formula  system  theory  remark  core-level O 1s binding-energy shift (relative to the same site in the perfect crystal) [eV]  core-level O 1s binding-energy shift (relative to the mean over O's sites in the perfect crystal) [eV]
baddeleyite-type HfO2  magnesium–copper defect pair (Mg_Hf–Cu_i), charge -3, atom: O with 1 Cu at 2.01 Å, 2 Hf at 2.07 to 2.09 Å, 1 Mg at 2.09 Å and 1 O at 2.54 Å, 2.0 Å from the defect  HSE06 ΔSCF on r²SCAN geometries  such values missed their lab check  -1.32  -1.58